{"formula": "Cu2Al3 intermetallic", "sg": "P-3m1", "case": "randomly located aluminum vacancy defects (V_Al), 10% of Al sites, equivalent to 6.0 per 100 total lattice sites", "xc": "PBEsol", "shortest distance from Cu to the nearest Cu [Å]": 2.47, "shortest distance from Cu to the nearest Al [Å]": 2.33, "shortest distance from Al to the nearest Al [Å]": 2.67}
{"formula": "cobalt disilicide (CoSi2)", "sg": "Fm-3m", "case": "randomly distributed Cu_Co substitutional defects, 17% of Co sites, equivalent to 5.8 per 100 total lattice sites", "xc": "PBEsol", "shortest distance from Cu to the nearest Cu [Å]": 3.75, "shortest distance from Cu to the nearest Co [Å]": 3.74, "shortest distance from Cu to the nearest Si [Å]": 2.32, "shortest distance from Co to the nearest Co [Å]": 3.74, "shortest distance from Co to the nearest Si [Å]": 2.22, "shortest distance from Si to the nearest Si [Å]": 2.58}